{"compound": "Yb4Ir7Sb6", "space_group": "Im-3m", "method": "GGA-PBE", "enthalpy of formation [eV atom⁻¹]": -0.57}
{"compound": "Mn2CrCl6", "space_group": "#58", "method": "r2SCAN+U", "spin polarisation of the current along its most favourable direction [%]": 0.0, "maximal altermagnetic spin-splitting energy [eV]": 0.00, "avg. altermagnetic splitting ΔE_avg [eV]": 0.000}
{"compound": "FeP2O6", "space_group": "#15", "method": "r2SCAN+U", "density [g/cm^3]": 3.24, "energy above the lowest-energy combination of other phases [meV/atom]": -38}
{"compound": "Sc2OsRh(111)", "space_group": "#225", "method": "r²SCAN", "WF [eV]": 3.74}